free-standing α-Ga2O3(10-10) slab (corundum, R-3c) with 3 cation layers, indexed with a = 5.0 Å, b = 5.0 Å, c = 13.4 Å, no adsorbates by r2SCAN+rVV10 (remark: not checked against measurements; the film left that phase as it relaxed, and what it became depends on the search) -> CN_eff (cation layer 1 from the higher-E_vac side) 3.6, CN_eff (cation layer 2 from the higher-E_vac side) 3.9, CN_eff (cation layer 3 from the higher-E_vac side) 3.7
free-standing (201) slab of antipolar orthorhombic (Pbca) Hf0.5Zr0.5O2 with 8 cation layers, indices defined for lattice constants 10.0, 5.2, 5.1 Å, hafnium and zirconium occupying alternate planes, double-sided adsorption with 3 H2O per side in a 75 Å² cell by r2SCAN+rVV10 (remark: not checked against measurements; sensitive to the arrangement of H) -> CN_eff (cation layer 1 from the higher-E_vac side) 5.7, CN_eff (cation layer 2 from the higher-E_vac side) 6.8, CN_eff (cation layer 3 from the higher-E_vac side) 6.8, CN_eff (cation layer 4 from the higher-E_vac side) 6.8, CN_eff (cation layer 5 from the higher-E_vac side) 6.8, CN_eff (cation layer 6 from the higher-E_vac side) 6.8
m-ZrO2 (010) slab in vacuum (P21/c, 5 cation layers), clean slab by r2SCAN+rVV10 (remark: not checked against measurements) -> mean effective coordination number CN_eff for cation plane 1 from the top surface and its counterpart from the bottom surface 5.2, mean effective coordination number CN_eff for cation plane 2 from the top surface and its counterpart from the bottom surface 6.5, mean effective coordination number CN_eff for cation plane 3 from the top surface and its counterpart from the bottom surface 6.6
a free-standing (100) film of 8 cation layers cut from rock salt (Fm-3m) ZnO, 2×2 cell, with 2 H2O taken up on each face per 36 Å² cell by r2SCAN+rVV10 (remark: not checked against measurements) -> mean effective coordination number CN_eff for cation plane 1 from the top surface and its counterpart from the bottom surface 4.5, mean effective coordination number CN_eff for cation plane 2 from the top surface and its counterpart from the bottom surface 5.9, mean effective coordination number CN_eff for cation plane 3 from the top surface and its counterpart from the bottom surface 6.0, mean effective coordination number CN_eff for cation plane 4 from the top surface and its counterpart from the bottom surface 6.0
a free-standing (111) film of 5 cation layers cut from cubic (fluorite, Fm-3m) CeO2, with 2 × (O added as a peroxide) on each face per 51 Å² cell by r2SCAN+rVV10 (remark: not checked against measurements) -> mean effective coordination number CN_eff for cation plane 1 from the top surface and its counterpart from the bottom surface 7.8, mean effective coordination number CN_eff for cation plane 2 from the top surface and its counterpart from the bottom surface 8.0, mean effective coordination number CN_eff for cation plane 3 from the top surface and its counterpart from the bottom surface 8.0
(100) slab in vacuum with 6 cation layers cleaved from bulk α-PbO2-type TiO2 (space group Pbcn), 1 adsorbed HF per face per 27 Å² surface unit cell, indices based on a 4.5 × 5.5 × 4.9 Å unit cell by r2SCAN+rVV10 (remark: not checked against measurements) -> mean effective coordination number CN_eff for cation plane 1 from the top surface and its counterpart from the bottom surface 4.8, mean effective coordination number CN_eff for cation plane 2 from the top surface and its counterpart from the bottom surface 5.7, mean effective coordination number CN_eff for cation plane 3 from the top surface and its counterpart from the bottom surface 5.6
free-standing (011)-oriented film of polar orthorhombic HfO2 (Pmn21, 5 cation layers thick), indexed on a 3.4 × 5.1 × 3.8 Å cell, with 2 × (O replaced by 2 F) on each face per 43 Å² cell, faces named by its polarization as cut by r2SCAN+rVV10 (remark: not checked against measurements; the film left that phase as it relaxed, and what it became depends on the search) -> CN_eff (cation layer 1 from the polarization's positive face) 6.5, CN_eff (cation layer 2 from the polarization's positive face) 6.7, CN_eff (cation layer 3 from the polarization's positive face) 6.7, CN_eff (cation layer 4 from the polarization's positive face) 6.7, CN_eff (cation layer 5 from the polarization's positive face) 6.5